{"formula": "wurtzite CdTe", "sg": "P63mc", "case": "(10-10) surface, 7.9 Å film", "xc": "HSE03", "VBM depth below vacuum [eV]": 5.61, "observed": "CdTe (F-43m): ionisation energy = 5.8 eV"}
{"formula": "1T-HfSe2", "case": "two-dimensional crystal, 1 layer", "xc": "DFT (LDA)", "VBM depth below vacuum [eV]": 5.58}